Calculated properties

formula  space group  system  functional  calculated lowest direct bandgap [eV]
MgGa2SnO6  P-3m1  -  rVV10  0.280
Al3 As8 In5  R3m  in the unit cell of In5Al3P8  HSEsol+SOC  1.428
Hg1 Mg4 O5  I4/m  -  DFT-HSE06  3.522
As1 Ca1 F1 Zn1  P4/nmm  -  DD-RSH-CAM  2.362
BaSr3Mg2Sb4  Cm  -  GLLB-SC  2.199
BiSb3Se6  Pm  -  HSE06+D3(BJ)  0.208
Hg1 Na2 S1 Se3 Si1  Cm  -  revM11  6.671
AlGa2PAs2  I-4m2  +3% uniaxial strain along [100]  r²SCAN+D4  1.550